| crystal | symmetry | method | result |
|---|---|---|---|
| intermetallic V2CoPt2 | C2/m | DFT-r2SCAN | V 3d orbital occupancy per atom 3.9; normalized first moment of the occupied V 3d projected density of states about E_F -2.08 eV; Co 3d orbital occupancy per atom 7.7; normalized first moment of the occupied Co 3d projected density of states about E_F -2.26 eV; Pt 5d orbital occupancy per atom 8.9; normalized first moment of the occupied Pt 5d projected density of states about E_F -4.29 eV |
| scandium titanium tin carbide (ScTi2SnC) | P4/mmm | DFT-r2SCAN | magnetic moment per atom 0.15 μ_B/atom |
| strontium thorium selenide (SrTh2Se5) | P2_1/c | r²SCAN+rVV10 | EFG V_zz (Sr) 3.73 ×10²¹ V/m²; asymmetry parameter of the electric field gradient at Sr 0.78; modulus of the strontium nuclear quadrupole coupling e²Qq/h 27.5 MHz; highest Sr NQR frequency 4.35 MHz |
| Ce2CuGe6 | Amm2 | DFT-r2SCAN | shortest Cu–Ge bond length 2.37 Å; shortest Ge–Ge bond length 2.45 Å; shortest Ce–Ge bond length 3.07 Å |